| compound | symmetry | theory | K0 [GPa] |
|---|---|---|---|
| ordered In₀.₇₅Ga₀.₂₅P₀.₅Sb₀.₅ | Cm, #8 | DFT (PBEsol) | 55 |
| Ta2NbMo2Rh | I4/mmm | DFT (PBEsol) | 243 |
| KInMo2O8 | P-3m1 | SevenNet-0 (machine-learned potential) | 27 |
| ordered Cs₀.₅K₀.₅AsO₂ | C2, #5 | SevenNet-0 (machine-learned potential) | 26 |
| N1 V1 W1 | P31m, #157 | DFT (PBEsol) | 321 |
| ordered K₀.₅Rb₀.₅MgBi | P4mm, #99 | PET-OMat-S (machine-learned potential) | 18 |
| Br3 Cs2 Rb1 | P3̄m1, #164 | DFT (PBEsol) | 13 |
| LuSnSbO6 | P312 | DFT (PBEsol) | 156 |
| CaMgS2 | R-3m | PET-OMAD-S (machine-learned potential) | 68 |
| LaAgSi | I41md | MACE-MPA-0 (machine-learned potential) | 62 |
| N3 Y2 Zr1 | I4/mmm, #139 | r2SCAN meta-GGA | 194 |
| ordered W₀.₅Mo₁.₅Ta₀.₅Nb₀.₅ | Cmm2, #35 | PET-MAD-S 1.6 (machine-learned potential) | 174 |
| Ge1 Ir6 Pb5 | R32, #155 | DFT (PBEsol) | 148 |
| Ge1 Mn2 S4 | I4̄2m, #121 | DFT (PBEsol) | 31 |
| Ba3 Mg1 O4 | Pm3̄m, #221 | MACE-MPA-0 (machine-learned potential) | 71 |
| BeMg3S3Se | R3m | PET-OMat-S (machine-learned potential) | 56 |